Task: estimate the AM05 result for a neutral V_Si center in sinoite (Si₂N₂O) (supercell size: 30 atoms, reference: pure elements) (remark: doubtful: it includes the strain energy of another functional's geometry).
Answer: formation energy 12.89 eV

Task: estimate the DFT (PBEsol) result for a neutral Alᵢ center in hcp Al (space group P6₃/mmc) (supercell size: 72 atoms, reference: pure elements) (remark: doubtful).
Answer: formation energy 2.59 eV

Task: estimate the revPBE+D3 result for a neutral Gaᵢ center in ordered Ga₀.₇₅Al₀.₂₅N (space group P3m1) (supercell size: 32 atoms, reference: pure elements) (remark: doubtful: it includes the strain energy of another functional's geometry).
Answer: formation energy 9.44 eV

Q: What does MACE-MPA-0 (machine-learned potential) give for a neutral N vacancy (site 1 of 4) in GeSi2N4 (space group P21/m) (28-atom cell, from the pure elements)?
A: The formation energy is 3.65 eV.

Task: estimate the DFT (PBE) result for a neutral V_Ga center (next to 4 P) in Ga₃P₂As (space group P3m1) (supercell size: 24 atoms, reference: pure elements).
Answer: formation energy 4.03 eV

Task: estimate the r2SCAN meta-GGA result for a neutral Oᵢ center in Ru₂Ba₃KO₉ (space group P6₃/mmc) (supercell size: 30 atoms, reference: pure elements) (remark: doubtful: it includes the strain energy of another functional's geometry).
Answer: formation energy 0.43 eV

Q: What does r2SCAN+D3(BJ)-ATM give for a neutral V_Te center in ordered Ta₀.₅Nb₀.₅STe (space group P-6m2) (supercell size: 24 atoms, reference: pure elements)?
A: The formation energy is 1.54 eV.

Q: What does SevenNet-l3i5+D3(BJ) (machine-learned potential) give for a neutral As-on-P antisite in Al2AsP (space group P-4m2) (32-atom cell, from the pure elements)?
A: The formation energy is 0.29 eV.

Q: What does PET-MAD-S 1.6 (machine-learned potential) give for a neutral V_C center (4-fold site) in Ga₄C (space group R-3m) (Ga-rich limit, 30-atom supercell)?
A: The formation energy is 1.98 eV.

Q: What does MACE-MPA-0 (machine-learned potential) give for a neutral Cu_Ga center in theta-Ga₂Cu (Cu-rich limit, 24-atom supercell)?
A: The formation energy is 0.06 eV.

Task: estimate the PBEsol+D3(BJ) result for a neutral V_Cd center in ordered Cd₀.₅Zn₀.₅O (space group P3m1) (supercell size: 36 atoms, reference: pure elements) (remark: doubtful: it includes the strain energy of another functional's geometry).
Answer: formation energy 5.12 eV

Q: What does LAK give for a neutral P interstitial in InP (space group I-4m2) (under -1.5% of biaxial strain in the (001) plane, 32-atom cell, P-rich) (remark: doubtful: it includes the strain energy of another functional's geometry)?
A: The formation energy is 4.17 eV.

Task: estimate the r2SCAN+rVV10 result for a neutral Se_Te center (site 4 of 5) in Sb₆SeTe₈ (space group Cm) (supercell size: 30 atoms, reference: pure elements) (remark: doubtful: it includes the strain energy of another functional's geometry).
Answer: formation energy -0.13 eV

Task: estimate the DFT (PBEsol) result for a neutral V_N center in ordered Sc₀.₇₅Al₀.₂₅N (space group P-43m) (supercell size: 32 atoms, reference: pure elements) (remark: doubtful).
Answer: formation energy 4.01 eV

Q: What does PET-OMAD-S (machine-learned potential) give for a neutral V_Ba center in PbBaSO₆ (space group F-43m) (supercell size: 36 atoms, reference: pure elements)?
A: The formation energy is 7.39 eV.

Task: estimate the DFT (PBE) result for a neutral V_O center (site 3 of 3) in IrRh₃O₈ (space group C2/m) (supercell size: 24 atoms, reference: pure elements).
Answer: formation energy 2.61 eV

Q: What does r2SCAN meta-GGA give for a neutral V_Zn center in ordered Zn₀.₂₅Cd₀.₇₅O (space group P-43m) (supercell size: 32 atoms, reference: pure elements) (remark: doubtful)?
A: The formation energy is 6.45 eV.

Task: estimate the r2SCAN meta-GGA result for a neutral V_Se center (site 1 of 2) in PdPtSe₂S₂ (space group P2₁) (supercell size: 24 atoms, reference: pure elements) (remark: doubtful: it includes the strain energy of another functional's geometry).
Answer: formation energy 2.50 eV

Q: What does SevenNet-0+D3(BJ) (machine-learned potential) give for a neutral Liᵢ center in cristobalite-like BPO₄ (supercell size: 30 atoms, reference: pure elements)?
A: The formation energy is -1.96 eV.

Q: What does DFT (PBEsol) give for a neutral V_Ga center in ScGaO₃ (space group R32) (supercell size: 40 atoms, reference: pure elements)?
A: The formation energy is 9.26 eV.

Task: estimate the PET-OMat-S (machine-learned potential) result for a neutral V_Ni center in NiCoSi₄ (space group P4/mmm) (supercell size: 24 atoms, reference: pure elements).
Answer: formation energy 2.71 eV

Q: What does MACE-MPA-0 (machine-learned potential) give for a neutral Mgᵢ center in ordered MgSn₀.₅Si₀.₅N₂ (space group I-4) (supercell size: 32 atoms, reference: pure elements)?
A: The formation energy is 2.57 eV.

Q: What does MACE-MPA-0 (machine-learned potential) give for a neutral V_Si center (site 6 of 10) in PbSnSi₁₀Ge₁₂ (space group P1) (supercell size: 24 atoms, reference: pure elements)?
A: The formation energy is 1.51 eV.

Task: estimate the r2SCAN meta-GGA result for a neutral V_Ta center in Ta₂ZrC₃ (space group P-3m1) (supercell size: 24 atoms, reference: pure elements).
Answer: formation energy 5.62 eV